First-principles data

crystal, space group, case, theory, result
Ti4SnN2O, P-6m2, -, r²SCAN, density of states within about 0.2 eV of the Fermi level 0.524 states/eV per atom
TiNbMoSi, P4mm, -, HSE, density of states within about 0.2 eV of the Fermi level 0.596 states/eV per atom; mean Fermi velocity 3.842 10⁵ m/s; shear modulus (Hill average) 90.94 GPa; Young's modulus (Hill average) 236.4 GPa; elastic constant C11 289.0 GPa; elastic constant C12 164.4 GPa
Sr2TiNbO6, I4/m, uniaxially strained by +2% along [110], AM05, density of states within about 0.2 eV of the Fermi level 0.212 states/eV per atom
ZrAl2, P6/mmm, -, GGA-PBEsol, density of states within about 0.2 eV of the Fermi level 0.403 states/eV per atom